Formula; Case; Method; Remark; Result
H-passivated Ge(100)-(2×1), each dimer atom bonded to one H; reaction Ge-H* + AlMe2(OiPr) → Ge-AlMe(OiPr)* + CH4 (ligand exchange on a hydrogen-ended surface), 1.28 nm² slab cell; HSE06-D3(BJ)//r2SCAN+rVV10; not checked against measurements; "forward reaction barrier from the adsorbed state 1.00 eV; ΔETS with reactants at infinite separation as reference 0.25 eV; reverse activation energy from the adsorbed products 1.68 eV; overall energy barrier including desorption (largest rise from any state to a later one) 1.00 eV"
dissociation of adsorbed BCl into adsorbed B and Cl on Mo(110); -; harmonic transition-state theory on optB88-vdW//rev-vdW-DF2; the same calculation in rev-vdW-DF2 missed its lab check on barriers; "log10 of the forward rate coefficient in s⁻¹ at 200 °C 7.6; log10 of the forward rate coefficient in s⁻¹ at 300 °C 8.3; log10 of the forward rate coefficient in s⁻¹ at 400 °C 8.9; log₁₀(k_−1/s⁻¹), reverse step, per site with θ = 1 for each reacting adsorbate, T = 300 °C 3.3"
tetragonal P42/nmc phase of HfO2 with La (6.25% of cation sites) and Ce (3.12% of cation sites), charge-balanced by vacancies on 1.56% of the O sublattice; relaxed lattice parameters and positions (zero stress), one Hf29La2CeO63 SQS, no configurational averaging; r2SCAN+rVV10; the tetragonal cell is distorted, and is tetragonal only on average; "effective number of nearest neighbors of La 7.9; mean bond length of lanthanum atoms 2.443 angstrom; effective number of nearest neighbors of Hf 6.7; mean bond length of hafnium atoms 2.136 angstrom; effective number of nearest neighbors of Ce 7.5; mean bond length of cerium atoms 2.333 angstrom"
otherwise clean GaN(11-20); reaction CH3* + H* → CH4(g) (recombinative desorption) at two bonded surface atoms (Ga-CH3 and N-H), 1.14 nm² cell; RPBE//r2SCAN+rVV10; r2SCAN+rVV10 missed its lab check on barriers; "energy barrier 2.04 eV; reverse activation energy from the adsorbed products 1.52 eV"